Simulation summary

[BEEF-vdW] Ru-Ni-Cu compound RuNi₃Cu₂ in No. 156: D(E) averaged from about 0.2 eV below to about 0.2 eV above EF = 1.202 states/eV per atom, spin polarization near the Fermi level = -37.30 %, largest local spin magnetic moment μ_spin = 0.592 μ_B
[DFT-r2SCAN] magnesium zinc tin oxide MgZnSn₃O₈ in No. 8, Zn_Sn⁰ defect (site 2 of 2), supercell of 26 atoms: avg. 1NN radial relaxation around the defect (+ outward, − inward) = -0.009 angstrom, largest displacement magnitude among host-lattice atoms = 0.106 angstrom
[rev-vdW-DF2] BiSbSe2Te in R3m, sheet, 1 layer: conduction band minimum below the vacuum level = 4.95 eV
[PET-OMat-S (machine-learned potential)] Ti-Mn-Rh compound Ti₄MnRh₃ in No. 123, (110) face, 8.4 Å thin film: surface formation energy = 2.00 J m⁻²
[DFT-PBEsol] YAgSTe in P21: directional harmonic mean hole mass ⟨1/mh*⟩⁻¹ = 0.405 m₀, GH = 26.13 GPa, polycrystalline Young's modulus (Hill) = 68.22 GPa, maximum phonon frequency at Γ (simulation cell) = 277.9 cm⁻¹, ν (Hill average) = 0.305, isotropic aggregate VP = 3.930 km/s
[DFT-r2SCAN] Ca-Sn compound CaSn₂ in No. 166, (112̄0) face, 11.1 Å thin film: work function φ = 3.95 eV
[DFT-HSE06] In7GaAs6Sb2 in Pm, Pb substituting for In (site 6 of 7), 1 in 14: energy of substitution = 1.32 eV
[WC] titanium rhodium arsenide TiRhAs in No. 62, Hf_Ti defect, 1 of 8 replaced (remark: doubtful: the average over energy may be far from the value at the Fermi level itself, and can even change the other way): D(E) averaged from about 0.4 eV below to about 0.4 eV above EF = 0.459 states/eV per atom
[PET-OMat-S+D3(BJ) (machine-learned potential)] magnesium boride MgB₇ in No. 12, Sr_Mg defect (2-fold site), 1 of 8 replaced: energy of substitution = -0.86 eV
[rMS-RPBEl] ordered Ba₀.₅Sr₀.₂₅Ca₀.₂₅ in No. 123, Y_Sr defect, 1 of 8 replaced (remark: doubtful: it includes the strain energy of another functional's geometry): energy of substitution = 0.72 eV
[DFT-PBEsol] La6Pt4CuAuIn6 in P-62m: single-crystal elastic constant C33 = 125.9 GPa, single-crystal elastic constant C44 = 49.61 GPa, maximum phonon frequency at Γ (simulation cell) = 175.9 cm⁻¹, enthalpy of mixing ΔH_mix from the P6̄2m end members La₃Pt₂CuIn₃ and La₃Pt₂AuIn₃ = 0.971 meV per atom, ν (Hill average) = 0.327, isotropic aggregate VP = 3.700 km/s
[rVV10] ZrPtS₃Te in No. 156, vanadium dopant on a Pt site, 1 of 4 replaced (remark: doubtful: the moment doesn't fit the electron count, so bands are partly filled on this k-mesh): D(E) averaged from about 0.4 eV below to about 0.4 eV above EF = 0.341 states/eV per atom, spin polarization near the Fermi level = 21.00 %, total spin moment ms of the cell = 0.777 μ_B, largest local spin magnetic moment μ_spin = 0.717 μ_B
[DFT-r2SCAN] Ti-Sn compound Ti₃Sn in No. 139: D(E) averaged from about 0.4 eV below to about 0.4 eV above EF = 1.123 states/eV per atom
[HISS] RhNiCuGa in F-43m, (110) surface, 10.2 Å film: D(E) averaged from about 0.2 eV below to about 0.2 eV above EF = 0.244 states/eV per atom
[DFT-HSE06] MnGaIn in Amm2: calculated bandgap energy = 0.00 eV
[DFT-r2SCAN] MnAl₂O₄ spinel (remark: not the ground state): net spin moment = 0.71 μB per atom